Calculated properties

r²SCAN ΔSCF on r²SCAN+rVV10 geometries predicts that a C atom (in a molecule with no bond to the surface; bonded to 3 H and C; one of 4 alike) of intact adsorbed Si(OEt)4 on (101)-oriented α-cristobalite SiO₂ with a single-silanol surface concentration of 4.9 × 10¹⁴ cm⁻² (adsorbate coverage of 0.61 per nm²) (remark: not checked against measurements) has a core-level C 1s binding-energy shift (relative to C bonded to 3 H and C in gaseous Si(OEt)4) of 0.22 eV, an initial-state part of the C 1s shift (relative to C bonded to 3 H and C in gaseous Si(OEt)4) of 0.82 eV and a final-state (screening) part of the C 1s shift (relative to C bonded to 3 H and C in gaseous Si(OEt)4) of -0.60 eV.
r²SCAN ΔSCF on r²SCAN+rVV10 geometries predicts that a C atom (bonded to 2 H, N and C; one of 4 alike) of intact adsorbed Zr(NEtMe)4 on bare α-Al2O3(0001) (coverage 0.73 per nm²) (remark: not checked against measurements) has a core-level C 1s binding-energy shift (relative to C bonded to 2 H, N and C in gaseous Zr(NEtMe)4) of -0.21 eV, an initial-state part of the C 1s shift (relative to C bonded to 2 H, N and C in gaseous Zr(NEtMe)4) of 0.66 eV and a final-state (screening) part of the C 1s shift (relative to C bonded to 2 H, N and C in gaseous Zr(NEtMe)4) of -0.87 eV.
RPBE ΔSCF on r²SCAN+rVV10 geometries gives a C atom (in C8H25MoN4; bonded to 3 H and N; one of 8 alike) of reacted Mo(NMe2)4 (turned into C8H25MoN4 (with H from the slab, on Ru)) on 1 ML H(fcc)/Ru(0001) (adsorbate coverage of 0.99 per nm²) (remark: not checked against measurements; other products may be lower) a core-level C 1s binding-energy shift (relative to C bonded to 3 H and N in gaseous Mo(NMe2)4, after adding the adsorbate-free surface's work function) of -0.08 eV.